Calculated properties

Q: What does RPBE on rescaled rev-vdW-DF2 geometries give for H occupying a single Si vacancy 4.2 Å below the MnP-type RhSi(011) surface with Si termination (b < a < c, H at a side of the vacated site, vacancy formation included) (remark: the same calculation in rev-vdW-DF2 missed its lab check on pure metals)?
A: The substitution energy of H for Si, H from gaseous ½ H2, Si returned to solid Si is 2.56 eV.

Q: What does rev-vdW-DF2 give for Mo/Si-terminated tetragonal MoSi2(110) with one Mo atom at 4.6 Å depth replaced by Hf (remark: this method missed its lab check on pure metals)?
A: The substitution energy E_sub (Hf on the Mo site, elemental solid reference states) is 0.91 eV.

Q: What does BEEF-vdW on rescaled rev-vdW-DF2 geometries give for substitutional Sc on the Ta site 0.6 Å below the N-terminated ε-TaN(10-11) surface (remark: the same calculation in rev-vdW-DF2 missed its lab check on pure metals)?
A: The substitution energy E_sub (Sc on the Ta site, elemental solid reference states) is -1.97 eV and the energy of segregation from the corresponding site 3.7 Å deep to this site (negative if favorable) is -0.66 eV.

Task: estimate the RPBE on rescaled rev-vdW-DF2 geometries result for Pd in place of one Ti atom 0.4 Å below the Si/Ti-terminated TiSi(210) surface (axes b < c < a) (remark: the same calculation in rev-vdW-DF2 missed its lab check on pure metals).
Answer: substitution energy E_sub (Pd on the Ti site, elemental solid reference states) 0.20 eV and energy of segregation from the corresponding site 5.1 Å deep to this site (negative if favorable) -1.45 eV